| compound | symmetry | case | functional | lowest optical-branch frequency at the BZ center (negative for an imaginary mode) [cm⁻¹] |
|---|---|---|---|---|
| Ru2Ir3Ag | P4/mmm | - | r2SCAN | 72.52 |
| zinc-blende CdTe | F-43m | +4.5% shear strain between [001] and [110] | PBEsol | 139.6 |